First-principles data

B3LYP-D4/C-PCM predicts that TS2 for H$_{3}$PO$_{4}$-assisted Si–N hydrolysis of Si(NH$_{2}$)$_{3}$-N(CH$_{3}$)$_{2}$ (SiCN cluster model) in water (3 further explicit waters, etchant at 1 mol/L, associative path; at this point: 2 H transfers) has a r(Si–N_leaving) of 1.985 angstrom and an unsigned wavenumber of the imaginary mode of 665 cm^-1.

B3LYP-D4/C-PCM gives the seventh transition state in the aqueous cleavage of the Si-N bond of SiH(NH2)2-NHSiH3 (a cluster model of hydrogen-rich nitride or polysilazane) by water (helped by H3PO4) (3 further explicit waters, etchant at 1 mol/L, associative path; at this point: H transfer) a r(Si–N_leaving) of 1.985 angstrom and an unsigned wavenumber of the imaginary mode of 990 cm^-1.

B3LYP-D4/C-PCM gives the fifth intermediate in the aqueous cleavage of the Si-N bond of SiF2-NH in the ring SiF2NH(SiH2NH)2 (a cluster model of silicon nitride) by acid hydrolysis with H3O⁺ (3 further explicit waters, etchant at 1 mol/L, associative path; at this point: adduct) a r(Si–N_leaving) of 1.998 angstrom, an interatomic distance between Si and O in the new bond of 1.624 angstrom and an angle between the newly bound group and the leaving group at the reaction center of 92 degrees.

B3LYP-D4/C-PCM gives the third intermediate in the aqueous cleavage of the Si-N bond of Si(NHSiH3)2F-NHSiH3 (a cluster model of silicon nitride) by acid hydrolysis with H3O⁺ (3 further explicit waters, etchant at 1 mol/L, associative path; at this point: adduct) a r(Si–N_leaving) of 1.980 angstrom, an interatomic distance between Si and O in the new bond of 1.659 angstrom and an angle between the newly bound group and the leaving group at the reaction center of 85 degrees.

B3LYP-D4/C-PCM predicts that the second transition state in the aqueous cleavage of the Si-N bond of Si(OH)3-NHSiH3 (a cluster model of silicon nitride) by two HF (3 further explicit waters, etchant at 1 mol/L, its parts already together, associative path; at this point: Si-N breaks) has a r(Si–N_leaving) of 2.641 angstrom and an unsigned wavenumber of the imaginary mode of 72 cm^-1.

B3LYP-D4/C-PCM predicts that the third transition state in the aqueous cleavage of the Si-N bond of SiH(NH2)2-NHSiH3 (a cluster model of hydrogen-rich nitride or polysilazane) by H3PO4 (3 further explicit waters, etchant at 1 mol/L, associative path; at this point: Si-O forms and H transfer) has a r(Si–N_leaving) of 1.783 angstrom, an unsigned wavenumber of the imaginary mode of 726 cm^-1, a Si···O distance for the bond being formed of 1.902 angstrom and an attack angle relative to the bond to the leaving group of 176 degrees.

PBE0-D3(BJ) gives gaseous Si(NMe2)3(OSiMe3) a Si-N internuclear separation (center-ligand) of 1.716 angstrom, a Si-O internuclear separation (center-ligand) of 1.634 angstrom, an intrinsic atomic orbital charge on the central Si of 1.57 e and a Q$_{Bader}$ of the central Si of 3.19 e.

B3LYP-D4/C-PCM gives the first transition state in the aqueous cleavage of the Si-N bond of Si(NH2)-NH at a corner of the cage Si4(NH)6, whose other corners bear H (a cluster model of silicon nitride) by water (3 further explicit waters, in pure water, associative path; at this point: Si-O forms and H transfer) a r(Si–N_leaving) of 1.868 angstrom, an unsigned wavenumber of the imaginary mode of 140 cm^-1, a Si···O distance for the bond being formed of 2.575 angstrom and an attack angle relative to the bond to the leaving group of 73 degrees.